DFT results

hexagonal Mg2CoSn [P6_3/mmc], +1% [11-20] uniaxial strain by r2SCAN+rVV10 => computed E_g 0.0 eV
D022 niobium trialuminide [I4/mmm], uniaxially strained by -1.5% along [100], zero transverse strain by HSE06 => computed E_g 0.0 eV [measured: unstrained NbAl3 (tI8 (Al3Ti type), I4/mmm): band gap 0 eV (a metal, no gap)]